{"compound": "Al(C2H5)Cl2 adsorbed on Al-terminated Ni2Al3(10-11)", "method": "rev-vdW-DF2", "nearest-neighbour distance from adsorbate Al to surface Al [Å]": 2.53, "shortest Cl-Al distance (adsorbate Cl, surface Al) [Å]": 2.38, "aluminum–carbon bond length in the adsorbate [Å]": 1.97, "carbon–carbon bond length in the adsorbate [Å]": 1.54, "longest Al-Cl bond length in the adsorbate [Å]": 2.37}